Compound  Symmetry  Functional  Result
InPS4  P2_1/c  r²SCAN+rVV10  hole density of states mass 3.3 m_e; effective density of valence states at 300 K 1.5e+20 per cm³; distance to the next valence band 0.08 eV
Mg2NiCl6  C2/m  r²SCAN+U+rVV10  hole density of states mass 4.8 m_e; effective density of valence states at 300 K 2.6e+20 per cm³; distance to the next valence band of its spin 0.05 eV
C8H8BiCl3N4  P-1  r²SCAN+rVV10  hole density of states mass 2.9 m_e; effective density of valence states at 300 K 1.2e+20 per cm³; distance to the next valence band 0.18 eV
KNbO(SeO3)2  Cmc2_1  r²SCAN+rVV10  hole density of states mass 3.3 m_e; effective density of valence states at 300 K 1.5e+20 per cm³; distance to the next valence band 0.00 eV
LaSe2I2  P-1  r²SCAN+rVV10  hole density of states mass 3.8 m_e; effective density of valence states at 300 K 1.9e+20 per cm³; distance to the next valence band 0.15 eV
Mg2CrBr6  C2/m  r²SCAN+U+rVV10  hole density of states mass 7.2 m_e; effective density of valence states at 300 K 4.8e+20 per cm³; distance to the next valence band of its spin 1.14 eV
Bi2AsS2  C2/m  r²SCAN+rVV10  hole density of states mass 0.32 m_e; effective density of valence states at 300 K 4.6e+18 per cm³; distance to the next valence band 0.35 eV
SnGe2Se3  P2_1/m  r²SCAN+rVV10  hole density of states mass 0.43 m_e; effective density of valence states at 300 K 7.1e+18 per cm³; distance to the next valence band 0.30 eV